gaseous HfCl3(OiPr), name: trichloro(isopropoxo)hafnium | binary-encounter-Bethe (BEB) theory on Hartree-Fock orbitals with an ωB97M-V threshold (remark: not checked against measurements; Hartree-Fock's electronic state may differ from DFT's) | maximum total electron ionization cross section σ_max 21.7 Å² | electron ionization (EI) cross-section peak energy 76 eV
gaseous [AlH3]2, name: aluminium trihydride dimer | binary-encounter-Bethe (BEB) theory on Hartree-Fock orbitals with an ωB97M-V threshold (remark: not checked against measurements) | maximum total electron ionization cross section σ_max 8.44 Å² | electron ionization (EI) cross-section peak energy 56 eV
gaseous AlH3(OH2), name: aquatrihydridoaluminium | binary-encounter-Bethe (BEB) theory on Hartree-Fock orbitals with an ωB97M-V threshold (remark: not checked against measurements) | maximum total electron ionization cross section σ_max 6.81 Å² | electron ionization (EI) cross-section peak energy 62 eV
gaseous Co(EtCp)2, name: bis(ethylcyclopentadienyl)cobalt | binary-encounter-Bethe (BEB) theory on Hartree-Fock orbitals with an ωB97M-V threshold (remark: not checked against measurements; its ionization threshold is unsure; Hartree-Fock's electronic state may differ from DFT's) | maximum total electron ionization cross section σ_max 33.4 Å² | electron ionization (EI) cross-section peak energy 80 eV
gaseous Cu(O2CH), name: (formato)copper | binary-encounter-Bethe (BEB) theory on Hartree-Fock orbitals with an ωB97M-V threshold (remark: not checked against measurements; its ionization threshold is unsure; Hartree-Fock's electronic state may differ from DFT's) | maximum total electron ionization cross section σ_max 7.90 Å² | electron ionization (EI) cross-section peak energy 110 eV
gaseous TaCl3Br2, name: dibromotrichlorotantalum | binary-encounter-Bethe (BEB) theory on Hartree-Fock orbitals with an ωB97M-V threshold (remark: not checked against measurements; Hartree-Fock's electronic state may differ from DFT's) | maximum total electron ionization cross section σ_max 19.7 Å² | electron ionization (EI) cross-section peak energy 70 eV
gaseous InMe(vinyl), name: methyl(vinyl)indium | binary-encounter-Bethe (BEB) theory on Hartree-Fock orbitals with an ωB97M-V threshold (remark: not checked against measurements) | maximum total electron ionization cross section σ_max 12.4 Å² | electron ionization (EI) cross-section peak energy 70 eV
gaseous ZnMe2(PH3), name: dimethyl(phosphine)zinc | binary-encounter-Bethe (BEB) theory on Hartree-Fock orbitals with an ωB97M-V threshold (remark: not checked against measurements) | maximum total electron ionization cross section σ_max 13.9 Å² | electron ionization (EI) cross-section peak energy 70 eV
gaseous InH2Cl, name: chlorodihydridoindium | binary-encounter-Bethe (BEB) theory on Hartree-Fock orbitals with an ωB97M-V threshold (remark: not checked against measurements) | maximum total electron ionization cross section σ_max 8.01 Å² | electron ionization (EI) cross-section peak energy 70 eV
gaseous BH2(NH3), name: amminedihydridoboron | binary-encounter-Bethe (BEB) theory on Hartree-Fock orbitals with an ωB97M-V threshold (remark: not checked against measurements) | maximum total electron ionization cross section σ_max 6.67 Å² | electron ionization (EI) cross-section peak energy 62 eV
gaseous AlH2(nPr), name: dihydrido(propyl)aluminium | binary-encounter-Bethe (BEB) theory on Hartree-Fock orbitals with an ωB97M-V threshold (remark: not checked against measurements) | maximum total electron ionization cross section σ_max 12.2 Å² | electron ionization (EI) cross-section peak energy 68 eV
gaseous FeCpCl(CO), name: carbonylchloro(cyclopentadienyl)iron | binary-encounter-Bethe (BEB) theory on Hartree-Fock orbitals with an ωB97M-V threshold (remark: not checked against measurements; Hartree-Fock's electronic state may differ from DFT's; a ground state's spin is unsure) | maximum total electron ionization cross section σ_max 18.5 Å² | electron ionization (EI) cross-section peak energy 82 eV